Task: estimate the r²SCAN with HSE06 band edges result for silicon in an interstitial position (Siᵢ) in baddeleyite-type hafnium oxide (optimal growth conditions for doping, Si at 0 eV on a chemical-potential scale where the pure element is 0) (remark: a lower state may be missing; an unsure finite-size correction; not checked against measurements).
Answer: formation energy with Fermi level at valence band top (charge +4) -9.97 eV, formation energy with Fermi level at valence band top (charge +3) -6.11 eV and formation energy with Fermi level in mid gap 1.40 eV

Task: estimate the PBE0-D3(BJ) result for the gas-phase reaction BiF3 → BiF2 + F (remark: not checked against measurements).
Answer: bond dissociation enthalpy at 298 K 420.2 kJ/mol and reaction entropy at 298 K and 1 bar 140 J/(mol K)

Task: estimate the rev-vdW-DF2//r²SCAN+rVV10 result for the reaction N-H* + SiHCl3 → N-SiCl3* + H2 (first ligand exchange) on β-Si₃N₄(0001) terminated with 6.0 NH₂ and 6.0 NH groups per nm² (calculated in a cell of 1.50 square nanometers) (remark: r2SCAN+rVV10 missed its lab check on barriers).
Answer: activation barrier (from the adsorbed state) 1.22 eV, transition-state energy (relative to the separated reactants) 0.67 eV, reverse barrier (from the adsorbed products) 1.81 eV and overall barrier (largest rise from any state to a later one, desorption included) 1.22 eV

Q: What does HSE06 ΔSCF on r²SCAN+rVV10 geometries give for a surface Si atom (bonded to 4 O, and to O of the adsorbate; 1.5 Å below the adsorbate-free surface's top heavy atom) beside intact adsorbed BuOH on dried amorphous SiO2, with strained, exposed Si and 1.4 free OH per nm² (coverage 0.69 per nm²) (remark: its lab check passed, but had no case like this; one small patch, and a learned potential made the glass; the surface is metastable, as it has a lower form)?
A: The core-level Si 2p3/2 binding energy (from the vacuum level of the adsorbate-free surface, calibrated to one measured line) is 109.59 eV and the core-level Si 2p3/2 binding-energy shift (relative to the substrate's own line) is 0.74 eV.

Task: estimate the r²SCAN-D4//ωB97X-D3(BJ) result for the gas-phase dissociative electron attachment e⁻ + BMe2Cl → BMe2⁻ + Cl (remark: not checked against measurements).
Answer: thermochemical threshold energy at 0 K 5.37 eV

Task: estimate the HSE06 result for silver in an interstitial position (Agᵢ) in C (carbon) [Fd3̄m] (at the global minimum of its migration energy profile) (remark: a rival form or path lies close; the same calculation in r2SCAN missed its lab check).
Answer: relaxation volume (charge 0) 23.0 Å³

Q: What does r2SCAN give for a Zn atom (with a share of the trapped electrons; neighbours O at 1.94, 2.03 and 2.13 Å; nearest metal Zn at 2.48 Å; 6.02 Å from the defect) at interstitial H (charge -1; as a hydroxyl; nearest metals Zn at 2.3 Å, In at 2.4 Å, Zn at 2.4 Å, Zn at 2.5 Å and Zn at 2.8 Å) in amorphous InGaZnO₄ (remark: not checked against measurements; a learned potential made the glass; it may ionize in a larger cell; metals trap two of the electrons, and in HSE06 such forms are almost never as stable as charge +1; includes a lasting rearrangement of the glass; without the cell's charged background, about 0.2 eV higher per unit of positive charge; with the core hole its sign may differ)?
A: The initial-state Zn 1s binding-energy shift (relative to its element's mean in the defect-free film) is 0.13 eV and the initial-state Zn 1s binding-energy shift (relative to the same atom without the defect) is 0.18 eV.

Task: estimate the ωB97M-V//ωB97X-D3(BJ) result for cleavage of free Si(CF₃)Cl₂⁺ into SiCl₂ and CF₃ with the charge remaining on SiCl₂ (remark: not checked against measurements).
Answer: dissociation energy at 0 K 3.11 eV

Task: estimate the PBE0-D3(BJ)/SMD//B3LYP-D4 with 12 explicit outer waters result for the ligand-exchange equilibrium [VO(OH)₃] + HF ⇌ [VOF(OH)₂] + H₂O in water (remark: not checked against measurements, and ωB97M-V/SMD's mean absolute error on binding constants is 1.8 log units; a species often fell apart among outer waters).
Answer: log10 of the equilibrium constant at 25 °C 1.9

Q: What does r²SCAN+rVV10 give for Li/Zr co-substituted wurtzite GaN with cation-site fractions of 4.17% Li and 8.33% Zr (σ = 0, single SQS configuration, Ga₄₂Zr₄Li₂N₄₈)?
A: The effective coordination number of Ga is 4.0, the mean bond length of Ga is 1.948 Å, the effective coordination number of Zr is 4.0, the mean bond length of Zr is 2.057 Å, the effective coordination number of Li is 3.9 and the mean bond length of Li is 2.037 Å.

Q: What does transition-state theory on rev-vdW-DF2//r²SCAN+rVV10 give for MoCl5 adsorbed on a full inhibitor layer of benzenethiol (bound by PhSH → C6H5* + S* + ½ H2; 2.0 per nm²) on bare W(110) (1.48 nm² cell, gas at 10 Pa) (remark: not checked against measurements; the inhibitors move aside, over an unknown barrier; with estimated vibrations)?
A: The log10 of the equilibrium fractional coverage by the intact molecule, ignoring reactions (400 °C) is -1.5.

Task: estimate the LAK on r²SCAN geometries result for a Zn atom (neighbours O at 1.90, 1.93 and 1.99 Å; H at 1.72 Å; nearest metal Zn at 3.17 Å; 1.72 Å from the defect) at interstitial H (charge 0; as H on metal; nearest metals Zn at 1.7 Å, Zn at 1.8 Å, Ga at 2.9 Å, In at 3.0 Å and Zn at 3.1 Å) in a-InGaZnO (In:Ga:Zn = 5:1:6) (remark: a learned potential made the glass; the structure isn't a minimum in HSE06; the isotropic part lacks core polarization; this form is never the stable one in HSE06).
Answer: isotropic ⁶⁷Zn hyperfine coupling -31.8 MHz, principal ⁶⁷Zn hyperfine value (smallest in size) -17.6 MHz, principal ⁶⁷Zn hyperfine value (middle in size) -33.0 MHz and principal ⁶⁷Zn hyperfine value (largest in size) -44.8 MHz

Task: estimate the ωB97M-V//r²SCAN+rVV10 result for hexafluoroacetylacetone (enol) adsorbed on Si(100)-(2×1), with one Cl on each dimer atom (adsorbed without dissociation, 0.85/nm²) (remark: not checked against measurements).
Answer: adsorption energy (negative if bound) -0.44 eV

Q: What does RPBE give for 5-atom Co nucleus on a Ta(110) substrate (adsorbed without reacting with the surface) (remark: the same calculation in r2SCAN+rVV10 missed its lab check; its magnetic state differs between methods)?
A: The energy of the heaped or upright form less the flat-lying form is 1.15 eV.

Task: estimate the DD-RSH-CAM result for arsenic in an interstitial position (Asᵢ) in cubic indium phosphide [F4̄3m] (remark: the guest may have taken a host atom's site).
Answer: distance from the As atom to its nearest neighbour, P (charge +1) 2.49 Å and distance from the As atom to its nearest neighbour, In (charge 0) 2.55 Å

Task: estimate the RPBE on r²SCAN geometries result for Al solute in TaC (tantalum carbide) [Fm3̄m] (rich limits from the elemental reference phases or the onset of spontaneous vacancy formation, neglecting secondary compound phases) (remark: the same calculation in r2SCAN missed its lab check).
Answer: equilibrium activation energy of diffusion by Ta vacancies, from its most stable site (Ta-rich) 7.38 eV, equilibrium activation energy of diffusion by C vacancies, from its most stable site (Ta-rich) 6.44 eV, equilibrium activation energy of diffusion by Ta vacancies, from its most stable site (C-rich) 6.97 eV and equilibrium activation energy of diffusion by C vacancies, from its most stable site (C-rich) 7.69 eV

Q: What does RPBE on r²SCAN geometries give for antimony on the molybdenum sublattice at the γ_us configuration for (112) slip by 1/2[111̄] in Mo (molybdenum) [Im3̄m] (remark: not checked against measurements)?
A: The segregation energy (on the site nearest the fault plane, negative if bound) is -0.923 eV.

Q: What does B2GP-PLYP-D3(BJ)//ωB97X-D3(BJ) give for the gas-phase dissociative electron attachment e⁻ + SnH(NMe2)2 → SnH(NMe2)⁻ + NMe2 (remark: not checked against measurements)?
A: The thermochemical threshold energy at 0 K is 0.45 eV.

Task: estimate the r²SCAN on r²SCAN+rVV10 geometries result for a surface Ti atom (bonded to 5 N, and to Cl of the adsorbate; 0.1 Å below the adsorbate-free surface's top heavy atom; one of 3 alike) beside the adsorbed product of the step HfCl4 → HfCl3* + Cl* on bare TiN(100) (coverage 0.86 per nm²) (remark: the program warned about the relaxation's electronic state; the product may have lower forms).
Answer: Bader charge of Ti (ground state) 1.78 e, Bader charge of Ti (with the core hole, counting its charge) 1.41 e and range of the initial-state Ti 2p3/2 shifts over the like atoms (highest less lowest) 0.18 eV

Task: estimate the r²SCAN+SOC result for TaNi₂TeSe [Pnma] (geometry optimized at the r²SCAN level, axis convention b < a < c) (remark: without dispersion, so weakly bound layers or chains may lie too far apart).
Answer: ballistic conductance per area (across the (111) plane) 0.401 ×10¹⁵ S/m²

Task: estimate the transition-state theory on r²SCAN+rVV10 result for the reaction Si2H6(g) → Si2H5* + H* (dissociative adsorption) at the two atoms of one dimer (bare Si and bare Si) on clean Si0.5Ge0.5(001)-2×1, strained to the lattice of Si (−2.0%) (2.36 nm² cell) (remark: this method missed its lab check on barriers; one random arrangement of the alloy).
Answer: log10 of the rate of crossing the barrier in s⁻¹ (from the gas at 1 Torr, per free site, 400 °C) 4.0, log10 of the rate of crossing the barrier in s⁻¹ (from the gas at 1 Torr, per free site, 600 °C) 3.3, log10 of the rate of crossing the barrier in s⁻¹ (from the gas at 1 Torr, per free site, 800 °C) 3.0, log10 of the rate of crossing the barrier in s⁻¹ (from the gas at 1 Torr, per free site, 1000 °C) 2.8, log10 of the rate constant of crossing the barrier in s⁻¹ (from the adsorbed state, 400 °C) 10.8 and log10 of the rate constant of crossing the barrier in s⁻¹ (from the adsorbed state, 600 °C) 11.0

Q: What does LAK on r²SCAN geometries give for the 3C polytype of SiC (F-43m) with arsenic substituting for 3.12% of the carbon at a dopant density of 1.5×10²¹ cm⁻³ (periodic dopants in the neutral charge state, lattice vectors of the r2SCAN-relaxed undoped host, spin-orbit effects omitted) (remark: not checked against measurements)?
A: The Fermi level above the conduction band edge (undoped host with as many electrons in rigid bands) is 0.627 eV and the density of states at the Fermi level (undoped host with as many electrons in rigid bands) is 4e+21 per eV per cm³.

Q: What does rev-vdW-DF2 give for the reaction SiClF3* → SiF3* + Cl* on Si-terminated NiSi2(111) (remark: not checked against measurements)?
A: The reaction energy (each species adsorbed separately) is -0.81 eV.

Q: What does ωB97M-V/SMD//B3LYP-D4 with no outer waters give for the [Sc(C₂O₄)(H₂O)₅]⁺ cation in water (capped trigonal prismatic, singlet, ligand bound by 2 carboxyl O; ligand, in any protonation state: oxalate)?
A: The intrinsic atomic orbital charge on Sc is 1.47 e, the intrinsic atomic orbital charge on the oxalate ligand is -1.41 e, the mean intrinsic atomic orbital charge per water ligand is 0.19 e and the intrinsic atomic orbital charge on the most positive H is 0.445 e.